Computed values

| Crystal | Symmetry | Case | Functional | Result |
|---|---|---|---|---|
| Sc3GeN2 | P63/mmc, No. 194 | at 6 GPa | GGA-PBEsol | reflectance at 589 nm 50.52 %; refractive index at 589 nm 2.816; extinction coefficient at 589 nm 2.864; refractive index at 193 nm 1.973; extinction coefficient at 193 nm 1.908 |
| Ga2RhV5 | P-4m2, No. 115 | - | r2SCAN meta-GGA | reflectance at 589 nm 61.08 %; refractive index at 589 nm 3.430; refractive index at 193 nm 1.358 |